DFT results

Crystal	Case	Theory	Remark	Intrinsic coercive field from the maximum slope of the switching path, forward [MV/cm]	Intrinsic coercive field from max. dE/dP along the path, backward switching [MV/cm]
AlN (wurtzite), Si content 18.8% of cation sites, compensating cation vacancies 6.25% of cation sites	0 GPa, one Al36Si9N48 quasirandom supercell, spatially uniform +P to −P switching through P6_3/mmc	DFT-PBEsol	the same calculation in r2SCAN+rVV10 missed its lab check; real films switch at far lower fields	26.6	27.2
polar o-Hf0.5Zr0.5O2 co-doped with cation-site Sc (6.25%) and anion-site F (3.12%)	no applied stress, one quasirandom Hf15Zr15Sc2O62F2 supercell, single-domain homogeneous reversal by way of the T phase (P4_2/nmc)	DFT-PBEsol	the same calculation in r2SCAN+rVV10 missed its lab check; real films switch at far lower fields	14.4	13.3
polar orthorhombic (Pca21) Hf0.5Zr0.5O2 with Mg on 3.12% of the cation sites and compensating vacancies on 1.56% of the O sites	(001) film at 0% biaxial strain, one quasi-random Zr16Hf15MgO63 cell, uniform polarization reversal through the tetragonal structure	DFT-r2SCAN	the same calculation in r2SCAN+rVV10 missed its lab check; real films switch at far lower fields	11.4	10.5
zirconium-doped Pca2_1 HfO2 (25% of cation sites) with the dopants filling neighbouring cation planes perpendicular to the polar c axis successively	polarization flipped uniformly in a stress-free Hf24Zr8O64 cell, polar layers and nonpolar spacers trading roles	DFT-r2SCAN	the same calculation in r2SCAN+rVV10 missed its lab check; another path to the same state is lower; real films switch at far lower fields	14.5	14.5
GaN (wurtzite), Lu content 8.33% of cation sites	(0001)-oriented film at +2% epitaxial strain, biaxial, one Ga44Lu4N48 special quasirandom structure, uniform switching through the hexagonal layered (h-BN-type) phase	r2SCAN+rVV10	this method missed its lab check; real films switch at far lower fields	33.9	34.0
ytterbium-doped ZrO2 in the polar Pca2_1 phase, Yb on 6.25% of cation sites with compensating V_O on 1.56% of O sites	zero pressure, single Zr30Yb2O63 SQS realization, uniform (no nucleation or domain walls) switching via Pbcm with through-plane O displacement past the cations	DFT-PBEsol	the same calculation in r2SCAN+rVV10 missed its lab check; real films switch at far lower fields	16.0	14.7
polar orthorhombic (Pca21) HfO2 with Y on 3.12% of the cation sites and Nb on 3.12% of the cation sites	stress-free, one quasi-random Hf30YNbO64 cell, uniform polarization reversal with oxygen crossing the cation planes, through Pbcm	DFT-r2SCAN	the same calculation in r2SCAN+rVV10 missed its lab check; real films switch at far lower fields	19.0	19.3
Al0.83Sc0.17N (wurtzite), Y content 8.33% of cation sites	0 GPa, one Al36Sc8Y4N48 quasirandom supercell, spatially uniform +P to −P switching through P6_3/mmc	DFT-r2SCAN	the same calculation in r2SCAN+rVV10 missed its lab check; real films switch at far lower fields	21.1	20.9
wz-AlN:Ca,Si with 8.33% Ca and 8.33% Si as percentages of all cation sites	(0001)-oriented film at +2% epitaxial strain, biaxial, one Al40Ca4Si4N48 special quasirandom structure, uniform switching through the hexagonal layered (h-BN-type) phase	DFT-r2SCAN	the same calculation in r2SCAN+rVV10 missed its lab check; real films switch at far lower fields	32.9	33.3
strontium-doped HfO2 in the polar Pca2_1 phase, Sr on 3.12% of cation sites with compensating V_O on 1.56% of O sites	(111)-oriented film at -3% epitaxial strain, biaxial, one Hf31SrO63 special quasirandom structure, uniform switching in which polar layers become spacers and vice versa	DFT-PBEsol	the same calculation in r2SCAN+rVV10 missed its lab check; real films switch at far lower fields	11.4	14.8
polar orthorhombic (Pca21) HfO2 with Al on 12.5% of the cation sites and compensating vacancies on 3.12% of the O sites, with the dopants clustered on neighbouring sites	stress-free, Hf28Al4O62 cell, uniform polarization reversal through the tetragonal structure	DFT-PBEsol	the same calculation in r2SCAN+rVV10 missed its lab check; the tetragonal structure is distorted; real films switch at far lower fields	33.6	23.4
ferroelectric orthorhombic (Pca2_1) Hf0.25Zr0.75O2 with 3.12% uncompensated oxygen vacancies (per O site)	zero pressure, single Zr24Hf8O62 SQS realization, uniform (no nucleation or domain walls) switching via Pbcm with through-plane O displacement past the cations	DFT-r2SCAN	the same calculation in r2SCAN+rVV10 missed its lab check; real films switch at far lower fields	14.5	14.3